Calculated properties

With CAM-B3LYP, we obtain for Ba6ZrSe5S3 (Fmm2) (remark: doubtful: it includes the strain energy of another functional's geometry) a Ba6ZrS8–Ba6ZrSe8 mixing energy (Fm-3m endmembers as reference) of 8.611 meV per atom.